Computed values

HSE06 hybrid DFT predicts that Ca₃MoO₆ (P2₁/c) has an electronic permittivity of 4.06, a lowest optical vibration at Γ of 79 cm⁻¹ and a highest vibration at Γ, with the longitudinal shift of 804 cm⁻¹.
G0W0 from r2SCAN (with r2SCAN's spin-orbit coupling added) gives RbYSe₂ (R3̄m) a computed least direct gap by G0W0 with spin-orbit coupling of 4.25 eV and a computed excess of the least direct gap over the band gap by G0W0 with spin-orbit coupling of 0.84 eV.